Calculated properties

monoclinic Be2PdZnAl2 (space group Pm, monoclinic); PET-OMat-S (machine-learned potential); E_form -0.03 eV atom⁻¹
cubic PbHF (space group F-43m, cubic); SevenNet-l3i5 (machine-learned potential); E_form -0.86 eV atom⁻¹
tetragonal Pb2ZrTiO6 (space group P4mm, tetragonal); DFT-r2SCAN (remark: doubtful: it includes the strain energy of another functional's geometry); E_form -2.69 eV atom⁻¹
hexagonal CsLuMn2O6 (space group P-6m2, hexagonal); DFT-PBE; E_form -1.71 eV atom⁻¹